Calculated properties

[DFT (PBEsol)] tetragonal PrFe2Ge2 (I4/mmm), +1.12% shear, axes [100] and [001]: mean distance to the nearest neighbour = 2.472 Å, shortest distance from Fe to its first shell of neighbours = 2.308 Å, longest distance from Fe to its first shell of neighbours = 2.315 Å
[DFT (PBE)] LiF2H (R-3m), +2% biaxial strain in the (0001) plane: energy relative to the unstrained cell = 0.822 meV/atom, mean in-plane stress, positive in tension = 1.503 GPa
[DFT (PBE)] rhombohedral Nb2MnCoSb2 (R3m) (remark: without LO-TO splitting): top optical phonon = 302 cm⁻¹
[DFT (PBEsol)] ThCr2Si2-type SrPd2Sb2, ε_biax = -0.75% in the (001) plane: density of states within about 0.2 eV of the Fermi level = 0.375 states/eV per atom, energy relative to the unstrained cell = 0.874 meV/atom, mean in-plane stress, positive in tension = -0.782 GPa